DFT results

Crystal, Symmetry, Case, Functional, Remark, Result
sandwich of non-crystalline SiO2 between molybdenum (110) slabs enriched in oxygen by 1.8 atoms per nm², -, O atom (bonded to 2 Si at 1.62 Å with an angle of 126°; 3.4 Å from the defect's centre; 4.2 Å into the amorphous SiO2 from the electrode's outer plane) at interstitial F (1.7 Å into the amorphous SiO2 from the electrode's outer plane) in a stack, r²SCAN ΔSCF, "atoms' shifts narrowly missed their lab check; one small model of the interface; the stack has a lower, rebuilt form", core-level O 1s binding-energy shift (relative to the same atom without the defect) -0.04 eV
amorphous Ga-Zn oxide (Ga:Zn = 5:1), -, "O atom (of a hydroxyl; neighbours Ga at 1.87 Å (which has 4 O), Ga at 2.19 Å (5 O); H at 0.972 Å; 0.97 Å from the defect) at interstitial H (charge +1; as a hydroxyl; nearest metals Ga at 2.3 Å, Ga at 2.8 Å, Ga at 2.9 Å, Zn at 2.9 Å and Ga at 3.1 Å)", r²SCAN ΔSCF, "a learned potential made the glass; without the cell's charged background, about 0.2 eV higher per unit of positive charge", core-level O 1s binding-energy shift (relative to its element's mean in the defect-free film) 1.38 eV
"(0001)-oriented wurtzite-phase ZnO, surface-hydroxylated to 5.6 bridging OH groups/nm²", -, "O atom (in C2H5OZn; bonded to C and Zn) of the adsorbed product of the step O-ZnEt* + N2O → O-Zn(OEt)* + N2 (earlier: ZnEt2 binds at O-H and loses Et as C2H6), coverage 0.92 per nm²", PBEsol ΔSCF on r²SCAN+rVV10 geometries, not checked against measurements; the slab has an unscreened polarization field; the product may have lower forms, core-level O 1s binding-energy shift (relative to O bonded to N in gaseous N2O) -7.96 eV
a-HfO2 on a-In2O3, -, O atom (bonded to 3 In at 2.06 to 2.28 Å; 3.4 Å from the defect's centre; 5.4 Å into the amorphous In2O3 from the interface) at Al on In's site with added H (charge +1; 3.5 Å into the amorphous In2O3 from the interface) in a stack, r²SCAN ΔSCF on HSE06 geometries, atoms' shifts narrowly missed their lab check; one small model of the interface; includes a wider rearrangement of the stack, core-level O 1s binding-energy shift (relative to the same atom without the defect) 0.32 eV
bixbyite indium(III) oxide, Ia-3, "C_O-Ti_In pair, charge +1, on the In site with 6 O at 2.13 to 2.23 Å, atom: O with 1 C at 1.53 Å, 1 Ti at 2.03 Å and 2 In at 2.40 to 2.42 Å, 1.5 Å from the defect", PBEsol ΔSCF on r²SCAN geometries, such values missed their lab check, core-level O 1s binding-energy shift (relative to the perfect crystal) 1.51 eV
uncovered (0001) face of titanium, -, "O atom (bonded to 6 Ti of the surface) of reacted Mo(CO)6 (split into C4MoO4 (on Ti), C (on Ti), O (on Ti) and CO (on Ti)), coverage 0.84 per nm²", PBEsol ΔSCF on r²SCAN+rVV10 geometries, not checked against measurements; other products may be lower, "core-level O 1s binding-energy shift (relative to O bonded to C in gaseous hexacarbonylmolybdenum, after adding the adsorbate-free surface's work function) -3.24 eV"
polar-oriented GaN with SiO2 overlayers, -, O atom (bonded to 2 Si at 1.62 to 1.64 Å with an angle of 128°; 4.0 Å from the defect's centre; 1.4 Å into the amorphous SiO2 from the interface at the N face (000-1) of GaN) at an O vacancy (charge +2; 1.3 Å into the amorphous SiO2 from the interface at the N face (000-1) of GaN) in a stack, HSE06 ΔSCF, atoms' shifts narrowly missed their lab check; one small model of the interface; includes a wider rearrangement of the stack, core-level O 1s binding-energy shift (relative to the mean line inside the amorphous SiO2 without the defect) 0.84 eV
"fluorine-passivated anatase TiO2(101), 5.2 terminal + 5.2 bridging F per nm²", -, "O atom (bonded to H and C, and to Ti of the surface; donating an H bond to F) of intact adsorbed MeOH, coverage 0.86 per nm²", HSE06 ΔSCF on r²SCAN+rVV10 geometries, not checked against measurements, core-level O 1s binding-energy shift (relative to O bonded to H and C in gaseous MeOH) 0.91 eV